Calculated properties

Compound; Theory; Remark; Result
SrZr0.25Ti0.75O3/Ba0.5Pb0.5HfO3 on PrScO3(001); a dielectric-dependent hybrid with spin–orbit coupling; this method failed a lab check: barrier for electrons; electron barrier from the first layer into the second 0.727 eV
Si0.46875Ge0.5Sn0.03125–Ge heterointerface on Ge(110); HSE06 with spin–orbit coupling; -; "electron barrier from the first layer into the second 0.097 eV; hole barrier from the first layer into the second -0.273 eV; calculated first layer's gap 0.892 eV; calculated second layer's gap 0.716 eV"
LaAl0.75Y0.25O3/LaGa0.5Sc0.5O3 on SrTiO3(001); a dielectric-dependent hybrid with spin–orbit coupling; this method failed a lab check: barrier for electrons; electron barrier from the first layer into the second 0.327 eV
InAs–In0.0625Al0.9375As0.0625Sb0.9375 heterointerface on InAs(001); HSE06 with spin–orbit coupling; -; "electron barrier from the first layer into the second 1.357 eV; hole barrier from the first layer into the second -0.258 eV; calculated first layer's gap 0.300 eV; calculated second layer's gap 1.398 eV"